At the DFT (LDA) level, BaCaMgMoO6 [F-43m] shows a formation energy of -3.08 eV per atom.